First-principles data

Q: What does PBEsol ΔSCF on r2SCAN+rVV10 geometries give for a Hf atom (in C6H20GeHfN3O3; bonded to 3 N and O, and to O of the surface) of the adsorbed product of the step Ge-O-H* + Hf(NMe2)4 → Ge-O-Hf(NMe2)3* + HNMe2 (earlier: GeCl4 binds at O-H and loses Cl as HCl, then H2O replaces the grafted group's Cl with OH, releasing HCl (three times)) on α-cristobalite SiO2(101) surface with 4.9 single silanol groups per nm² (adsorbate coverage of 0.61 per nm²) (remark: not checked against measurements; the product may have lower forms; less sure for a transition metal in a compound)?
A: The BE(Hf 4f7/2) − BE(Hf 4f7/2, Hf bonded to 4 N in gaseous Hf(NMe2)4) is 0.58 eV.

Task: estimate the r2SCAN ΔSCF on HSE06 geometries result for an O atom (bonded to 1 Ga at 1.88 Å, 1 Zn at 1.99 Å and 1 In at 2.17 Å; 4.3 Å into the amorphous InGa3Zn2O8 from the interface) in a stack of amorphous Al2O3 on amorphous InGa3Zn2O8 (remark: atoms' shifts narrowly missed their lab check; one small model of the interface).
Answer: O 1s chemical shift from the average binding energy in the bulk-like region of the amorphous InGa3Zn2O8 -0.44 eV

Q: What does r2SCAN+rVV10 give for MoCl5 adsorbed on a full inhibitor layer of methanethiol (bound by MeSH → CH3S* + ½ H2; 7.8 per nm²), less one molecule per cell, on clean molybdenum (110) surface (1.54 nm² supercell) (remark: the adsorbed precursor is ionized, so this holds only at about one per cell)?
A: The closest Cl···Mo contact, Cl of the molecule to Mo of the surface is 3.43 angstrom, the height of the precursor's Mo relative to the undisturbed layer's topmost non-H atom is 2.0 angstrom and the net QTAIM (Bader) charge of the adsorbed species is -1.33 e.

Task: estimate the rev-vdW-DF2//r2SCAN+rVV10 result for the reaction RuO4 → RuO3* + O* at a full inhibitor layer of benzotriazole (bound by benzotriazole → C6H5N3*; 1.9 per nm²) on clean ruthenium (0001) surface (1.57 nm² supercell) (remark: not checked against measurements; from a constrained structure, not a true saddle; its electronic state is in doubt).
Answer: energy of the transition state with respect to the separated reactants -4.14 eV and shift of the transition-state energy by the inhibitor, inhibited less uninhibited surface, each at its best site 0.40 eV

Q: What does harmonic transition-state theory on optB88-vdW//rev-vdW-DF2 give for *Al(CH3)ClF → *AlClF + *CH3 on the Al-terminated (110) facet of Al3Ti (remark: the same calculation in rev-vdW-DF2 missed its lab check on barriers)?
A: The log10(k1/s⁻¹), forward step, T = 200 °C is 8.0, the log10(k1/s⁻¹), forward step, T = 300 °C is 8.7, the log10(k1/s⁻¹), forward step, T = 400 °C is 9.3, the common logarithm of the rate constant of the back reaction in s⁻¹ per site, at 300 °C and unit coverages is 11.9 and the log10 of the reaction probability per gas-surface collision at 300 °C is 0.0.

Q: What does DD-r2SCAN give for interstitial N in beta-Si3N4 (P63/m) (net spin 1 μB at charge -2 and 0 μB at charge -3, in a metastable form at charge -3) (remark: one charge is never the lowest (negative U); such values missed their lab check)?
A: The emission linewidth at 0 K for hole capture by the -3 charge state is 0.72 eV.

Q: What does scalar-relativistic Hartree-Fock give for the helium–thallium neutral-atom pair in isolation (collision: head-on, energy: CM frame, electronic state: lowest found) (remark: not checked against measurements; lacks spin-orbit coupling, which matters here)?
A: The r_min(E = 1 eV) is 1.962 angstrom, the r_min(E = 3 eV) is 1.615 angstrom, the r_min(E = 10 eV) is 1.267 angstrom, the r_min(E = 30 eV) is 0.985 angstrom and the r_min(E = 100 eV) is 0.701 angstrom.

Task: estimate the r2SCAN+rVV10 + harmonic transition-state theory on rescaled r2SCAN geometries and vibrations result for O migration by the interstitial mechanism in Zr (P63/mmc) (in the fastest direction, nearly isotropic, under 1 bar each of H2O and H2, as if the solution stayed dilute and no compound formed) (remark: the same calculation in r2SCAN missed its lab check on diffusivities; beyond the dilute limit, so only a formal value).
Answer: log10 P (permeability in atoms/m/s, T = 100 °C) 44.5, log10 P (permeability in atoms/m/s, T = 400 °C) 33.8 and log10 P (permeability in atoms/m/s, T = 800 °C) 29.0

Task: estimate the LAK on r2SCAN geometries result for an O atom (bonded to 2 In, 1 Ga and 1 Zn; 3.33 Å from the defect) at an O vacancy (charge +2; the missing O was bonded to 3 In and 1 Ga; nearest metals In at 2.2 Å, Ga at 2.4 Å, In at 2.4 Å, In at 2.6 Å and Ga at 3.4 Å) in a-InGaZnO4 (remark: such values missed their lab check; a learned potential made the glass).
Answer: C_Q (e²qQ/h) of ¹⁷O -1.57 MHz

Q: What does ωB97M-V/SMD//B3LYP-D4 give for the fourth transition state in the aqueous cleavage of the Si-Si bond of SiF-Si under the dimer of a nine-atom cage cut from Si(100) and capped with H (a cluster model of silicon) by F⁻ (3 further explicit waters, etchant at 1 mol/L, associative path; at this point: H transfer)?
A: The central Si atomic charge (IAO) is 1.19 e and the intrinsic atomic orbital (IAO) charge of the departing silicon is -0.16 e.

Task: estimate the r2SCAN+rVV10//rev-vdW-DF2 result for AlI adsorbed on Al-terminated γ-TiAl(110) (remark: the same calculation in rev-vdW-DF2 missed its lab check on binding energies; the slab's lower magnetic state isn't used).
Answer: harmonic-oscillator adsorption free energy at 10 Pa, 200 °C -1.73 eV, harmonic-oscillator adsorption free energy at 10 Pa, 300 °C -1.48 eV and harmonic-oscillator adsorption free energy at 10 Pa, 400 °C -1.24 eV

Task: estimate the r2SCAN+rVV10 result for the reaction [C5H7O2]* + Mo(MeCp)(CO)2(NO) → [C5H7O2]Mo(MeCp)(CO)(NO)* + CO (Mo(MeCp)(CO)2(NO) = dicarbonyl(methylcyclopentadienyl)(nitrosyl)molybdenum) at a full inhibitor layer of acetylacetone (enol) (bound by Hacac + OH* → C5H7O2* + H2O; 3.6 per nm²), less one molecule per cell, on amorphous Al2O3 film surface with an areal OH density of 7.2/nm² (1.11 nm² supercell) (remark: not checked against measurements; an unconfirmed saddle; one patch of a glass that a learned potential made; the slab has a lower form).
Answer: energy of the transition state with respect to the separated reactants 1.85 eV and barrier height measured from the adsorbed state 2.52 eV

Q: What does DFT-PBEsol give for platinum digermanide (#58) (geometry optimized at the r²SCAN level, axis convention c < a < b)?
A: The ρλ along the a axis at constant λ is 17.9 ×10⁻¹⁶ Ω m², the b-axis ρ₀λ figure of merit in the constant-mean-free-path approximation is 13.2 ×10⁻¹⁶ Ω m², the ρ₀λ product along c (constant mean free path approximation) is 18.5 ×10⁻¹⁶ Ω m² and the ratio λ/⟨σ⟩ of mean free path to direction-averaged conductivity (constant λ) is 16.1 ×10⁻¹⁶ Ω m².

Task: estimate the PBEsol (partly with r2SCAN force constants) + T-matrix and Boltzmann transport result for Sc on Hf's site in monoclinic HfO2 (P21/c) (charge -1, no free-carrier scattering, averaged over directions) (remark: the same calculation in r2SCAN missed its lab check on dopants that give free carriers; the defect's scattering is probably a little low; the host's anharmonic force constants fit less well than usual).
Answer: defect concentration for a 10% reduction in lattice thermal conductivity at 300 K 1.6e+20 cm⁻³

Task: estimate the rev-vdW-DF2 result for RuCp2 adsorbed on bare Ta(110) (coverage 0.81 per nm², intact) (remark: partly dissociated, with a bond stretched by over 18%).
Answer: length of the shortest adsorbate-to-surface Ru-Ta bond 2.71 angstrom

Q: What does DFT (r2SCAN) give for AlN with 16.7% cation-site Sc doping in the layered-hexagonal (h-BN-type) phase, layers held planar (film constrained in plane to the (0001) net of the wurtzite phase, equibiaxial strain -1%, alloy modeled by one Al40Sc8N48 SQS) (remark: not checked against measurements)?
A: The a is 3.152 angstrom and the lattice constant c is 4.515 angstrom.